## monoclinic Re3 S2 Se1 Te3 (space group Cm, monoclinic), under 6 GPa
r2SCAN+D3(BJ)-ATM results
density of states within about 0.2 eV of the Fermi energy: 0.421 states/eV per atom

## Sr2ZrMnO6 (space group Fm-3m)
PBEsol+U results
remark: not the ground state
largest single-site spin moment (m_max): 2.960 μB

## trigonal K1 S2 Y1 (space group P-3m1, trigonal)
DFT-r2SCAN results
median photon energy of the optical transitions: 6.643 eV

## cubic Pd7 Sn1 (space group Fm-3m, cubic)
DFT-HSE06 results
volume: 15 Å^3/atom

## monoclinic Hf2 Re1 S4 Se4 Ta1 (space group C2/m, monoclinic)
r2SCAN+D3(BJ) results
volume: 21 Å^3/atom

## orthorhombic F4 K3 Rb1 (space group Cmmm, orthorhombic)
DFT-PBEsol results
me*: 0.52 m₀

## RbK2LaCl6 (space group R3), +1.5% uniaxial strain along [0001]
DFT-HSE06 results
computed electronic band gap: 6.7 eV

## orthorhombic Bi1 O3 Sb1 (space group Pna21, orthorhombic)
DFT-r2SCAN results
volume: 18 Å^3/atom